DFT results

[transition-state theory on HSE06-D3(BJ)//r2SCAN+rVV10] OH-terminated amorphous SiO2 (4.1 OH nm⁻²), reaction [C2H2N3]* + Ru(EtCp)2 → EtCp* + [C2H2N3]Ru(EtCp) (Ru(EtCp)2 = bis(ethylcyclopentadienyl)ruthenium) at a full inhibitor layer of 1,2,4-triazole (bound by triazole + OH* → C2H2N3* + H2O; 3.4 per nm²), less one molecule per cell,, 1.45 nm² cell, gas at 10 Pa (remark: not checked against measurements; a higher saddle may lie on the way; from a constrained structure, not a true saddle; one patch of a glass that a learned potential made; the by-product is still bonded; the slab has a lower form; with estimated vibrations): log10 of the site-normalised net rate (s⁻¹) at 150 °C, parallel reactions not considered = -38.4, log10 of the site-normalised net rate (s⁻¹) at 250 °C, parallel reactions not considered = -31.7, log10 of the site-normalised net rate (s⁻¹) at 350 °C, parallel reactions not considered = -27.1